Simulation summary

crystal; symmetry; theory; result
marcasite-type OsP2; Pnnm; r²SCAN; "high-frequency dielectric constant ε∞ 16.17; lowest optical phonon frequency at Γ 157 cm^-1; max. Gamma-point phonon frequency (incl. LO/TO splitting) 538 cm^-1"
Zr3I4Br2; Cm; vdW-DF-cx; calculated smallest valence-to-conduction band separation at the same k-point 1.14 eV
Rb2Sn2O3; R-3m; r²SCAN; "ρ 4.65 g/cm3; formation energy ΔEcp relative to the most competing phases -62 meV per atom; atomisation energy per atom 3.93 eV atom⁻¹"
Nb5V4S; Amm2; r²SCAN; magnetization M 0.00 μ_B/atom
Ac4As3Br; Pm-3m; phonons alone in r2SCAN, at 300 K; electronic mean free path ℓ at T = 300 K calculated with r²SCAN 8.8 nm
NaHgZn4; P-6m2; r²SCAN; "ρ 7.38 g/cm3; formation energy ΔEcp relative to the most competing phases 101 meV per atom; atomisation energy per atom 1.28 eV atom⁻¹; total DOS at the Fermi energy 0.26 per eV per atom"
Lu3Y7In6; P-62m; r²SCAN; magnetization M 0.05 μ_B/atom
SrIrPb3; I4mm; r²SCAN; magnetization M 0.00 μ_B/atom
TlInSnTe4; I222; r²SCAN; high-frequency dielectric constant ε∞ 9.92
NaLaGeSe4; P21; r2SCAN, at 0 K, by one route; Ps 0.3 μC cm⁻²
BiHgO2I; P4mm; rev-vdW-DF2; cell volume per atom 23.7 Å3/atom
LuSbTe; P4/nmm; PBEsol; "ρel-ph (T = 300 K, lowest-resistivity direction) 14.37 micro-ohm cm; ratio of the largest to the smallest principal resistivity 10.11; ρph(77 K) from Ziman's resistivity formula 3.89 micro-ohm cm; temperature coefficient of the phonon-limited resistivity at 300 K 0.35 % per K; Drude scattering time τ at 300 K 13.4 fs; Drude plasma frequency ωp from PBEsol 4.22 eV"
Th3RhAl5; P-62m; r²SCAN; "minimum over directions of the r2SCAN phonon-limited resistivity ρ at 300 K 29.73 micro-ohm cm; resistivity ratio of the least conductive to the most conductive direction at the r2SCAN level 1.55; phonon contribution to the resistivity at 77 K (Ziman formula, r2SCAN meta-GGA) 6.22 micro-ohm cm; phonon-limited (1/ρ)(dρ/dT) at T = 300 K from r2SCAN 0.37 % per K; Drude relaxation time at 300 K (r2SCAN) 15.8 fs; unscreened plasma frequency ωp from the r²SCAN functional 2.82 eV"
CsLi2Sb; Pmmn; r²SCAN; "ρ 3.48 g/cm3; formation energy ΔEcp relative to the most competing phases -25 meV per atom; atomisation energy per atom 2.30 eV atom⁻¹"
RbNaO; P4/nmm; r²SCAN; magnetization M 0.00 μ_B/atom
WAl4; Cm; r²SCAN; heat of formation -0.15 eV atom⁻¹